Simulation summary

At the ωB97M-V//r2SCAN+rVV10 level, atomic O adsorbed on fluorinated anatase TiO2(101), with 5.2 terminal F and 5.2 bridging F per nm² (coverage 0.86 per nm²) (remark: not checked against measurements) shows an adsorption energy, defined as E(adsorbate/surface) − E(surface) − E(free adsorbate) of -1.37 eV and an adsorption energy relative to ½ O2 of 1.31 eV.